Simulation summary

According to r²SCAN, the (100) surface of SrMg2PtGe (I4mm) (film 8.8 angstroms in thickness) has a WF of 3.43 eV.

At the vdW-DF3-opt2 level, the (100) surface of Ag8Cu (C2/m) (8.7 Å film) shows a WF of 4.69 eV.

According to r²SCAN, the (010) surface of Mo3CoNi2Si3 (Imm2) (film 4.0 angstroms in thickness) has a WF of 4.73 eV.

At the PBEsol level, the (100) surface of La5CoAu2 (Pbam) (film 9.0 angstroms in thickness) shows a WF of 2.75 eV.